{"formula": "Er2CF2", "sg": "P-3m1", "xc": "r2SCAN", "magnetic moment per atom [μB per atom]": 1.20}
{"formula": "VAu3", "sg": "Pm-3m, no. 221", "xc": "TPSS", "magnetic moment per atom [μB per atom]": 0.86}
{"formula": "PrSCl", "sg": "P4/nmm", "case": "+2.4% shear strain between [110] and [001]", "xc": "PBEsol", "magnetic moment per atom [μB per atom]": 0.67}
{"formula": "UGeS", "sg": "P4/nmm", "xc": "PBEsol", "magnetic moment per atom [μB per atom]": 0.61}
{"formula": "NbMoCo8Al2", "sg": "P3m1, no. 156", "xc": "LDA", "magnetic moment per atom [μB per atom]": 0.14}
{"formula": "fcc cobalt", "case": "uniaxial [001] strain of -3%, laterally clamped", "xc": "r2SCAN", "magnetic moment per atom [μB per atom]": 1.84, "measured": "unstrained Co (close-packed cubic, Fm-3m): saturation moment per atom 1.7 μB"}
{"formula": "TmMg3", "sg": "Pm-3m", "case": "on the lattice of TmIn3", "xc": "PBEsol+SOC", "magnetic moment per atom [μB per atom]": 0.27}
{"formula": "YFeIn5", "sg": "P4/mmm, no. 123", "xc": "rSCAN", "remark": "not the ground state", "magnetic moment per atom [μB per atom]": 0.28}
{"formula": "Fe3CoAl4", "sg": "P4/mmm", "case": "at 8 GPa", "xc": "PBEsol", "magnetic moment per atom [μB per atom]": 0.22}
{"formula": "NpCuPO", "sg": "P4/nmm, no. 129", "xc": "r2SCAN", "magnetic moment per atom [μB per atom]": 0.78}
{"formula": "Ti2CrN3", "sg": "I4/mmm, no. 139", "case": "-2.25% biaxial strain in (001), no Poisson relaxation", "xc": "HSE06", "magnetic moment per atom [μB per atom]": 0.28}
{"formula": "Co2NiAl", "sg": "Fm-3m, no. 225", "case": "uniaxial [111] strain of +0.8%", "xc": "PBEsol", "magnetic moment per atom [μB per atom]": 0.59}
{"formula": "VMnCo4Ga2", "sg": "R-3m", "case": "-1.5% biaxial strain in the (0001) plane", "xc": "PBEsol", "magnetic moment per atom [μB per atom]": 0.73}
{"formula": "TaCo2", "sg": "C2/m, no. 12", "xc": "PBEsol", "magnetic moment per atom [μB per atom]": 0.06}
{"formula": "Fe7InCN", "sg": "P42/mmc, no. 131", "xc": "HSE06", "magnetic moment per atom [μB per atom]": 1.87}
{"formula": "NbCo3Ge2", "sg": "P63/mmc, no. 194", "xc": "r2SCAN", "magnetic moment per atom [μB per atom]": 0.08}
{"formula": "nickel molybdate (NiMoO4)", "sg": "Cmcm, no. 63", "case": "↑↓↑↓ spin order", "xc": "N12", "magnetic moment per atom [μB per atom]": 0.00}
{"formula": "MnFe4Pt3Pd4", "sg": "Pmmm, no. 47", "case": "lattice parameters set to MnFe4Pt3Ni4 values", "xc": "r2SCAN", "magnetic moment per atom [μB per atom]": 1.56}
{"formula": "Co3Pd5", "sg": "P4/mmm, no. 123", "xc": "PBEsol", "magnetic moment per atom [μB per atom]": 0.93}
{"formula": "manganese trifluoride (MnF3)", "sg": "Pm-3m, no. 221", "case": "antiferromagnetic order between adjacent (001) planes", "xc": "OFR2", "magnetic moment per atom [μB per atom]": 0.00}
{"formula": "Sr2ZrIrO6", "sg": "C2/m, no. 12", "case": "at 4 GPa", "xc": "PBEsol", "magnetic moment per atom [μB per atom]": 0.06}
{"formula": "ReRuFeAl", "sg": "F-43m, no. 216", "xc": "PBEsol+SOC", "magnetic moment per atom [μB per atom]": 0.40}
{"formula": "CoRuCu10", "sg": "Cm, no. 8", "case": "ordered Cm structure", "xc": "HSE06", "magnetic moment per atom [μB per atom]": 0.24}
{"formula": "Ti4CoCu8Al3", "sg": "P4/mmm, no. 123", "xc": "r2SCAN", "magnetic moment per atom [μB per atom]": 0.32}
{"formula": "Pd3CoPtNi5", "sg": "Pm, no. 6", "case": "ε_biax = +3% in the (001) plane", "xc": "PBEsol", "magnetic moment per atom [μB per atom]": 0.67}
{"formula": "Cu2MnTiS4", "sg": "Fmm2", "xc": "PBEsol+SOC", "magnetic moment per atom [μB per atom]": 0.00}
{"formula": "CoPd3", "sg": "P4/nmm", "case": "on the lattice of CoNi3", "xc": "optB88-vdW", "magnetic moment per atom [μB per atom]": 0.41, "measured": "unstrained CoPd3 (phase not stated): saturation moment per atom 0.85 μB (extrapolated to 0 K and infinite field, magnetic induction)"}
{"formula": "AuCu3-type GdSn3", "xc": "HSE12s", "remark": "not the ground state", "magnetic moment per atom [μB per atom]": 1.79}
{"formula": "beta-copper(II) pyroarsenate", "case": "uniaxial [001] strain of -0.8%", "xc": "r2SCAN", "magnetic moment per atom [μB per atom]": 0.18}
{"formula": "CaMn3SiGe3O12", "sg": "R-3, no. 148", "xc": "PBE0", "remark": "not the ground state", "magnetic moment per atom [μB per atom]": 0.75}
{"formula": "Ba2PtCoSb2", "sg": "P-6m2, no. 187", "xc": "HSEsol", "magnetic moment per atom [μB per atom]": 0.37}
{"formula": "ZrRe2Pd9", "sg": "P4/mmm, no. 123", "xc": "PBEsol", "magnetic moment per atom [μB per atom]": 0.36}